First-principles data

Formula & Space group & Functional & Formation energy from the elements [eV atom⁻¹] \\
\hline
Ag$_{2}$Si$_{2}$O$_{5}$ & I4/mcm & DFT-r2SCAN & -2.01 \\
Ba$_{3}$Sn$_{2}$Te$_{6}$ & R-3c & DFT-HSE06 & -1.17 \\
Ca$_{4}$Tc$_{5}$O$_{20}$ & C2/c & DFT-r2SCAN & -2.12 \\
Na$_{5}$NdO$_{4}$ & Immm & DFT-r2SCAN & -1.91 \\